[B3LYP-D4/C-PCM with no outer waters] [Ru(C6H5O7)(H2O)3]- in aqueous media, octahedral, singlet, ligand bound by 1 alcohol OH and 2 carboxyl O, protonated at coordinated alcohol O; ligand, in any protonation state: citrate: bond length r(Ru–O) to the ligand's carboxyl group = 2.073 angstrom, Ru–OH bond length to the ligand's alcohol group = 2.084 angstrom, shortest Ru–O(water) distance = 2.165 angstrom, maximum Ru–O(water) bond length = 2.175 angstrom